Simulation summary

Calculations on V_N near the interfaces of Si₃N₄ on polar-terminated GaN (1.4 Å deep in a-Si₃N₄ on N-face GaN (0001̄), interface 2, 3 Si neighbours) with HSE (remark: one site in one model; a metastable level; not converged with the cell's size; this method missed its lab check) yield a 0/-1 CTL relative to the GaN VBM of 2.20 eV, an E_CBM(GaN) − ε(0/-1) of 1.01 eV, an ε(0/-1) − E_VBM, a-Si₃N₄ of 1.88 eV and a (0/-1) charge transition level below the CBM of amorphous Si₃N₄ of 2.57 eV.
Calculations on an N vacancy with added O near the interface of Al2O3 on GaN(0001) (depth 1.5 Å in the GaN, Ga-polar (0001) face against Al₂O₃, interface 1) with HISS (remark: one site in one model; the same calculation in HSE06 missed its lab check) yield a +1/-1 CTL relative to the GaN VBM of 3.83 eV.
Calculations on V_O near the interfaces of SiO₂ on polar-terminated GaN (1.8 Å into the amorphous SiO2 from interface 2, the N face, (000-1), of GaN against SiO2, at a site bonded to 1 Ga + 1 Si) with r²SCAN (remark: one site in one model; a metastable level in HSE06; the defect moves or rebonds away from this site; not converged with the cell's size; the same calculation in HSE06 missed its lab check) yield a +2/+1 CTL relative to the GaN VBM of 2.15 eV and a +1/0 CTL relative to the GaN VBM of 0.77 eV.
Calculations on a near-interface H interstitial at coherently strained Al₀.₂₅Ga₀.₇₅N on GaN(0001) (5.0 Å into the Al0.25Ga0.75N from interface 1, the Ga face, (0001), of GaN against Al0.25Ga0.75N, bonded to 1 Ga + 1 N at charge +1, bonded to 1 Al + 2 Ga at charge -1) with HSE (remark: one site in one model; one charge is only metastable; this method missed its lab check) yield a +1/0 CTL relative to the GaN VBM of 3.68 eV, an E_CBM(GaN) − ε(+1/0) of -0.47 eV, a +1/0 CTL relative to the Al₀.₂₅Ga₀.₇₅N VBM of 3.85 eV and an E_CBM(Al₀.₂₅Ga₀.₇₅N) − ε(+1/0) of -0.13 eV.